HSE06 gives alpha-TiCr$_{2}$ (+3% (001) biaxial strain) an average DOS within approximately ±0.2 eV of the Fermi level of 0.358 states/eV per atom, an E$_{strained}$ − E$_{unstrained}$ of 17.63 meV per atom and a half-trace of the in-plane stress tensor (compression negative) of 6.888 GPa.
SCAN predicts that TiNiCuAl (F-43m) (at 8 GPa) has an average DOS within approximately ±0.2 eV of the Fermi level of 0.455 states/eV per atom and a mean Fermi velocity ⟨v$_{F}$⟩ of 3.477 10⁵ m/s.
HSE06 gives Ni$_{2}$GaGe (P6$_{3}$/mmc, hexagonal) an average DOS within approximately ±0.2 eV of the Fermi level of 0.230 states/eV per atom.
SOGGA11 predicts that MgTiPtCu (F$\bar{4}$3m, cubic) has an average DOS within approximately ±0.2 eV of the Fermi level of 0.831 states/eV per atom, a mean Fermi velocity ⟨v$_{F}$⟩ of 3.050 10⁵ m/s, a Hill-averaged shear modulus G$_{H}$ of 48.03 GPa, a Young's modulus (Voigt–Reuss–Hill average) of 128.3 GPa, a stiffness matrix element C11 of 160.3 GPa and a stiffness matrix element C12 of 114.9 GPa.
PBEsol predicts that SrCaZnGa (F$\bar{4}$3m, cubic) (fixed SrCaMgGa cell) has an average DOS within approximately ±0.2 eV of the Fermi level of 0.679 states/eV per atom, a direction-averaged Drude plasma frequency of 4.789 eV and a ρ × λ (directional average) of 13.45 10⁻¹⁶ Ω m².
PBEsol predicts that FeCr$_{2}$S$_{4}$ (C2/m, monoclinic) (P = 3 GPa) has an average DOS within approximately ±0.2 eV of the Fermi level of 0.622 states/eV per atom.
PBEsol+SOC predicts that Rh$_{2}$GaGe (Fm$\bar{3}$m, cubic) (fixed Co$_{2}$GaGe cell) has an average DOS within approximately ±0.2 eV of the Fermi level of 0.817 states/eV per atom.
HSE12s gives HfGe (P6$_{3}$/mmc, hexagonal) (starting model isostructural with NiAs) an average DOS within approximately ±0.2 eV of the Fermi level of 0.292 states/eV per atom and a mean Fermi velocity ⟨v$_{F}$⟩ of 5.853 10⁵ m/s.
SCAN+rVV10 predicts that CoNi3Cu2Sn2 (Fmmm) (at 6 GPa) has an average DOS within approximately ±0.2 eV of the Fermi level of 0.401 states/eV per atom.
PBEsol predicts that PdSe (P4$_{2}$/mmc, tetragonal) has an average DOS within approximately ±0.2 eV of the Fermi level of 0.365 states/eV per atom and a mean Fermi velocity ⟨v$_{F}$⟩ of 2.408 10⁵ m/s.
rVV10 gives NbReS$_{3}$Se (P3m1, trigonal) an average DOS within approximately ±0.2 eV of the Fermi level of 0.748 states/eV per atom, an electron spin polarization in an energy window around E$_{F}$ of 10.86 %, a Hill-averaged shear modulus G$_{H}$ of 22.20 GPa, a Young's modulus (Voigt–Reuss–Hill average) of 58.16 GPa, a stiffness matrix element C11 of 120.0 GPa and a stiffness matrix element C12 of 65.69 GPa.
PBEsol predicts that Sc$_{4}$Zn$_{3}$Al (R$\bar{3}$m, rhombohedral) has an average DOS within approximately ±0.2 eV of the Fermi level of 0.805 states/eV per atom, a Hill-averaged shear modulus G$_{H}$ of 48.95 GPa, a Young's modulus (Voigt–Reuss–Hill average) of 122.8 GPa, a stiffness matrix element C11 of 168.8 GPa, a stiffness matrix element C12 of 50.34 GPa and a stiffness matrix element C13 of 29.52 GPa.
PBEsol predicts that ordered Hf$_{0.5}$Zr$_{0.5}$B (P4/mmm, tetragonal) (fixed HfZrC$_{2}$ cell) has an average DOS within approximately ±0.2 eV of the Fermi level of 0.501 states/eV per atom and a mean Fermi velocity ⟨v$_{F}$⟩ of 7.008 10⁵ m/s.
PBEsol gives RuAuZn$_{2}$ (Fm$\bar{3}$m, cubic) an average DOS within approximately ±0.2 eV of the Fermi level of 0.386 states/eV per atom, a mean Fermi velocity ⟨v$_{F}$⟩ of 5.434 10⁵ m/s, a Hill-averaged shear modulus G$_{H}$ of 66.52 GPa, a Young's modulus (Voigt–Reuss–Hill average) of 178.1 GPa, a stiffness matrix element C11 of 231.6 GPa and a stiffness matrix element C12 of 159.8 GPa.
PBEsol gives HfPt2Au (I4/mmm) (-1% biaxial strain in the (001) plane) an average DOS within approximately ±0.2 eV of the Fermi level of 0.296 states/eV per atom, a mean Fermi velocity ⟨v$_{F}$⟩ of 6.859 10⁵ m/s, an E$_{strained}$ − E$_{unstrained}$ of 3.017 meV per atom and a half-trace of the in-plane stress tensor (compression negative) of -3.073 GPa.
r²SCAN gives VTa2Nb2 (C2/m) an average DOS within approximately ±0.2 eV of the Fermi level of 1.433 states/eV per atom.
PBEsol predicts that VTa$_{2}$NbC$_{4}$ (P4/mmm, tetragonal) has an average DOS within approximately ±0.2 eV of the Fermi level of 0.431 states/eV per atom, a Hill-averaged shear modulus G$_{H}$ of 223.4 GPa, a Young's modulus (Voigt–Reuss–Hill average) of 546.3 GPa, a stiffness matrix element C11 of 625.1 GPa, a stiffness matrix element C12 of 249.8 GPa and a stiffness matrix element C13 of 117.4 GPa.
HSE12 gives Nb$_{2}$Co (I4/mcm, tetragonal) an average DOS within approximately ±0.2 eV of the Fermi level of 0.539 states/eV per atom.
rev-vdW-DF2 gives WMoIrRh (Pmmm, orthorhombic) an average DOS within approximately ±0.2 eV of the Fermi level of 0.498 states/eV per atom and a mean Fermi velocity ⟨v$_{F}$⟩ of 7.054 10⁵ m/s.
PBEsol gives HfTiN2 (Pmmn) an average DOS within approximately ±0.2 eV of the Fermi level of 0.358 states/eV per atom, a Hill-averaged shear modulus G$_{H}$ of 178.3 GPa, a Young's modulus (Voigt–Reuss–Hill average) of 440.9 GPa, a Poisson's ratio (Voigt–Reuss–Hill average) of 0.236, a longitudinal wave velocity of the polycrystalline aggregate of 7.145 km s⁻¹ and a shear sound speed (polycrystalline) of 4.199 km s⁻¹.
HSE06 predicts that VNbC (R3m, rhombohedral) has an average DOS within approximately ±0.2 eV of the Fermi level of 0.579 states/eV per atom and a mean Fermi velocity ⟨v$_{F}$⟩ of 3.177 10⁵ m/s.
BEEF-vdW predicts that NiNbTe (P3m1, trigonal) (fixed NiSbTe cell) has an average DOS within approximately ±0.2 eV of the Fermi level of 0.736 states/eV per atom, a mean Fermi velocity ⟨v$_{F}$⟩ of 1.521 10⁵ m/s, an electron spin polarization in an energy window around E$_{F}$ of 80.05 % and a largest local spin magnetic moment μ$_{spin}$ of 0.647 μB.
r²SCAN predicts that Ni8Sn (I4/mmm) (-3% biaxial strain in the (001) plane) has an average DOS within approximately ±0.2 eV of the Fermi level of 1.036 states/eV per atom, an electron spin polarization in an energy window around E$_{F}$ of -63.47 %, a largest local spin magnetic moment μ$_{spin}$ of 0.596 μB, an E$_{strained}$ − E$_{unstrained}$ of 18.03 meV per atom and a half-trace of the in-plane stress tensor (compression negative) of -9.096 GPa.
vdW-DF gives MnNiAl (P4/nmm, tetragonal) an average DOS within approximately ±0.2 eV of the Fermi level of 0.821 states/eV per atom.
LDA gives PtCoO2 (R-3m) (+4.5% shear strain between [1-100] and [11-20]) an average DOS within approximately ±0.2 eV of the Fermi level of 0.204 states/eV per atom and a mean Fermi velocity ⟨v$_{F}$⟩ of 5.426 10⁵ m/s.
LDA predicts that Y$_{3}$IrPd$_{2}$Al$_{3}$ (P$\bar{6}$2m, hexagonal) has an average DOS within approximately ±0.2 eV of the Fermi level of 0.670 states/eV per atom.
HSE06 predicts that BaNaMg$_{2}$In$_{2}$ (P$\bar{3}$m1, trigonal) has an average DOS within approximately ±0.2 eV of the Fermi level of 0.518 states/eV per atom, a Hill-averaged shear modulus G$_{H}$ of 16.09 GPa, a Young's modulus (Voigt–Reuss–Hill average) of 40.34 GPa, a stiffness matrix element C11 of 60.84 GPa, a stiffness matrix element C12 of 18.45 GPa and a stiffness matrix element C13 of 12.42 GPa.
LDA gives Sc3AlO (Pm-3m) (on the lattice of Sc3GaO) an average DOS within approximately ±0.2 eV of the Fermi level of 0.628 states/eV per atom.
AM05 predicts that Pt2MgGa (P4/mmm) (on the lattice of Pt2AgGa) has an average DOS within approximately ±0.2 eV of the Fermi level of 0.254 states/eV per atom.
TM predicts that Zr$_{2}$AgCu (P4mm, tetragonal) (fixed Ti$_{2}$AgCu cell) has an average DOS within approximately ±0.2 eV of the Fermi level of 0.514 states/eV per atom and a mean Fermi velocity ⟨v$_{F}$⟩ of 5.283 10⁵ m/s.
PBEsol gives Pd (Fm-3m) (+3.6% uniaxial strain along [110]) an average DOS within approximately ±0.2 eV of the Fermi level of 2.133 states/eV per atom, a mean Fermi velocity ⟨v$_{F}$⟩ of 3.049 10⁵ m/s, a direction-averaged Drude plasma frequency of 7.545 eV, a ρ × λ (directional average) of 4.021 10⁻¹⁶ Ω m², an E$_{strained}$ − E$_{unstrained}$ of 6.682 meV per atom and a uniaxial stress σ (positive in tension) of 3.466 GPa. As measured, unstrained Pd (Fm-3m) has a plasma energy of 5.67 eV (from infrared Drude fit, optical).
PBEsol gives Sc$_{3}$S$_{2}$ (R$\bar{3}$m, rhombohedral) (under uniaxial strain of -1.2% in the [0001] direction) an average DOS within approximately ±0.2 eV of the Fermi level of 0.945 states/eV per atom, a direction-averaged Drude plasma frequency of 2.324 eV, an unscreened plasma energy in the basal plane of 2.158 eV, an intraband plasma energy for polarisation parallel to the c axis of 2.626 eV, a ρ × λ (directional average) of 20.41 10⁻¹⁶ Ω m² and a resistivity–mean free path product in the basal plane of 22.05 10⁻¹⁶ Ω m².